Simulation summary

| formula | symmetry | method | result |
|---|---|---|---|
| Cu9Zn5 | R-3m | r2SCAN meta-GGA | spin polarization of the current (negative for minority spin) 0.00 %; minimum plasma energy ħω_p over all directions 8.16 eV; largest plasma energy ħω_p along any direction 8.35 eV; resistivity × mean free path (ρλ) 8.4 10⁻¹⁶ Ω m²; ρ × λ (best axis) 8.0 10⁻¹⁶ Ω m²; resistivity times electron mean free path along the axis where the product is largest 9.1 10⁻¹⁶ Ω m² |
| SnSb2 | P4/mmm | r2SCAN+rVV10 | spin polarization of the current (negative for minority spin) 0.00 %; √⟨v_F²⟩ 15.03 10⁵ m/s; minimum plasma energy ħω_p over all directions 9.53 eV; resistivity × mean free path (ρλ) 8.0 10⁻¹⁶ Ω m²; ρ × λ (best axis) 7.8 10⁻¹⁶ Ω m²; resistivity times electron mean free path along the axis where the product is largest 8.4 10⁻¹⁶ Ω m² |